Calculated properties

formula; space group; method; remark; result; expt.
tetragonal LiIn₂PS₂; I4̄m2; r2SCAN+rVV10 with independent particles and r2SCAN+rVV10's gap, where absorption reaches 1 per μm; -; photon energy at α = 1 × 10⁴ cm⁻¹ 1.76 eV; -
cubic Ho₃MgC (holmium magnesium carbide); Pm3̄m; DFT-r2SCAN; 4f moments left out; net magnetic moment μ 0.22 Bohr magnetons per atom; -
LiSi2N3; Cmc21; DFT-HSE06; -; net magnetic moment μ 0.00 Bohr magnetons per atom; -
B2 CoAl; -; DFT-r2SCAN; -; mass per unit volume 6.28 g/cm³; density = 6.07 g/cm³ (pycnometric)
trigonal SrAl₂H₂ (strontium aluminum hydride); P3̄m1; DFT-r2SCAN; -; heat of formation -0.37 eV atom⁻¹; -
tetragonal intermetallic Sc₂Rh₄PbBi; P4/mmm; DFT-PBEsol; -; net magnetic moment μ 0.00 Bohr magnetons per atom; -
rhombohedral Zr₂Se₃S; R3̄m; DFT-r2SCAN; -; "calculated EP at the smallest direct gap 0.20 eV; calculated absorption onset offset E_onset − Eg 0.27 eV"; -
tetragonal CrS₂ (chromium sulfide); P4₂/mnm; r2SCAN+rVV10; -; "maximum atomic magnetic moment μ_max 2.39 Bohr magnetons; μ_0M_s 0.44 T; unsigned degree of spin polarisation at EF 82 %; energy of the lowest non-ferromagnetic order relative to the ferromagnetic state 83 meV per magnetic atom"; -
rhombohedral Th₃N₄ (thorium nitride); R3̄m; r2SCAN+rVV10; -; "mass per unit volume 10.60 g/cm³; energy relative to competing phases -226 meV per atom; atomization energy per atom 7.40 eV atom⁻¹"; density = 10.5 g/cm³ (rhombohedral, theoretical (full) density)
trigonal Sr₂CaSb₂ (strontium calcium antimonide); P3̄m1; DFT-r2SCAN; -; V/N 36.9 Å3/atom; -
cubic intermetallic La₄Pt₃; I4̄3d; a learned potential, Reuss's bound at 300 K, on a structure that the potential relaxed and DFT didn't; -; Reuss-averaged bulk modulus BR at room temperature (ML potential) 67.2 GPa; -
cubic intermetallic PaPdBi; F4̄3m; r2SCAN+rVV10; -; "mass per unit volume 12.05 g/cm³; energy relative to competing phases 110 meV per atom; atomization energy per atom 5.03 eV atom⁻¹; density of states at the Fermi energy 0.60 per eV per atom"; -
SrAs; P-6m2; r2SCAN+rVV10; -; calculated bandgap energy 0.19 eV; -
orthorhombic NaSrAs (sodium strontium arsenide); Pnma; a calculation of effective masses (r2SCAN on HSE06+D3's structure, without spin-orbit coupling); -; "mh* along the lightest direction 0.41 m_e; hole effective mass in the heaviest direction 2.54 m_e; splitting between the top two valence bands at the VBM 0.03 eV; smallest vertical gap to the next band up among states near the conduction band edge 0.00 eV; minimum splitting between the top two valence bands near the VBM 0.00 eV; larger of mean me* and mean mh* at the r²SCAN level 0.79 m_e"; -
hexagonal ZrO; P-62m; DFT-HSE06; -; calculated bandgap energy 0.00 eV; -
AuSiP; R3m; r2SCAN+rVV10; -; calculated EP at the smallest direct gap 4.23 eV; -